Calculated properties

| compound | case | theory | remark | result |
|---|---|---|---|---|
| Se-substituted GaP (F-43m, P-site dopant fraction 6.25%, dopant concentration 1.5×10²¹ cm⁻³) | periodic array of neutral dopants, at the undoped r2SCAN lattice, no spin-orbit coupling | TASK on r2SCAN geometries | not checked against measurements | energy of the lowest split conduction-band-edge level in the doped crystal relative to the undoped edge -0.156 eV; unfolding weight of the lowest-energy CBM sublevel 82 %; conduction band edge shift ΔEc on doping (second-lowest split level) 0.234 eV; spectral weight of the second-lowest sublevel of the split CBM 12 % |
| dissociative electron ionisation of an isolated As(NCO)3 molecule into As(NCO)2⁺, neutral NCO and 2 outgoing electrons | - | CCSD(T)//ωB97X-D3(BJ) | not checked against measurements | thermochemical onset at 0 K 11.38 eV |